Computed values

Sc$_3$MgGa$_2$ [P4/mmm] | r2SCAN meta-GGA (remark: without LO-TO splitting) | highest Γ-point phonon frequency 273 cm-1
L10 NbIr, ε$_{biax}$ = -1.6% in the (110) plane | PET-OMAD-S (machine-learned potential) (remark: without LO-TO splitting) | highest Γ-point phonon frequency 213 cm-1
ordered InAs$_{0.75}$Sb$_{0.25}$ [P$\bar{4}$m2] | r2SCAN meta-GGA (remark: without LO-TO splitting) | highest Γ-point phonon frequency 216 cm-1
WMoIrPt [Pmmm] | r2SCAN meta-GGA (remark: without LO-TO splitting) | highest Γ-point phonon frequency 189 cm-1
CuSi$_2$P$_3$ [Imm2] | DFT (PBEsol) (remark: without LO-TO splitting) | highest Γ-point phonon frequency 516 cm-1
VNb2Pt [P42/mmc] | PET-OMat-S (machine-learned potential) (remark: without LO-TO splitting) | highest Γ-point phonon frequency 323 cm-1
Rb$_2$MnCl$_4$Br$_2$ [I4/mmm], cell parameters taken from K$_2$MnCl$_4$Br$_2$ | DFT (PBEsol) (remark: without LO-TO splitting) | highest Γ-point phonon frequency 347 cm-1
Ga$_2$B$_2$N$_3$Sb [R3m] | DFT (PBEsol) (remark: without LO-TO splitting) | highest Γ-point phonon frequency 1076 cm-1
Mn5Al [P4/mmm] | r2SCAN meta-GGA (remark: doubtful; without LO-TO splitting) | highest Γ-point phonon frequency 305 cm-1
MoCl6 [P-31m], at 0.5 GPa | rVV10 (remark: without LO-TO splitting) | highest Γ-point phonon frequency 368 cm-1
MgRb$_{2}$SiTe$_{4}$ [I$\bar{4}$2m, no. 121] | r2SCAN meta-GGA (remark: without LO-TO splitting) | highest Γ-point phonon frequency 351 cm-1
Ca2PdSe [R-3m] | MACE-MPA-0 (machine-learned potential) (remark: without LO-TO splitting) | highest Γ-point phonon frequency 217 cm-1